zinc-blende cadmium selenide, (111) biaxial strain, ε = -0.75% by PBEsol0 -> computed band gap 1.79 eV [experiment: unstrained CdSe (zincblende, F-43m): band gap 1.7 eV (300 K)]
titania (P42/mnm), in the unit cell of SnO2 by r2SCAN+rVV10 -> computed band gap 1.86 eV [experiment: unstrained TiO2 (rutile, P42/mnm): band gap 3.0 eV (bulk)]
FeCo7 (P-6m2), +1.6% biaxial strain in the (0001) plane, other dimensions held by DFT (PBEsol) -> computed band gap 0.00 eV
NbTaN2 (P-6m2), +3.6% biaxial strain parallel to (10-10), zero out-of-plane strain by DFT (PBEsol) -> computed band gap 0.00 eV
Ga4Sb3Bi (P-43m), (001) biaxial strain, ε = +1.6% by DFT (PBE) -> computed band gap 0.00 eV
PbCdTe2 (R-3m) by HSE06 hybrid DFT (remark: doubtful: the gap is so narrow that the bands may be crossed or inverted) -> computed band gap 0.13 eV
InTlZn4Sr2 (R-3m), in the unit cell of Sr2Hg4TlIn by DFT (PBE) -> computed band gap 0.00 eV
LiAuO (C2/c), at 2.5 GPa by HSE06 hybrid DFT -> computed band gap 1.30 eV
NaCl-type hafnium monocarbide by LDA (VWN) -> computed band gap 0.00 eV
PtMo (P-3m1), in the unit cell of MoRu by WC -> computed band gap 0.00 eV
niobium(V) oxide (I4/mmm) by HSE06@PBE -> computed band gap 2.89 eV [experiment: Nb2O5 (U3O8 type): band gap 3.3 eV]
WNbS2Se2 (P3m1) by DFT (PBE) -> computed band gap 0.00 eV
Li8S3O (Pm-3m) by DFT (PBE) -> computed band gap 3.03 eV
MoW2NbS8 (P3m1), (0001) biaxial strain, ε = -3% by r2SCAN meta-GGA -> computed band gap 0.00 eV
CSi9 (Cm), -3.6% [001] uniaxial strain, lateral dimensions fixed by DFT (PBE) -> computed band gap 0.00 eV
Cd2SeTe (R-3m) by revPBE+D3(BJ) -> computed band gap 0.00 eV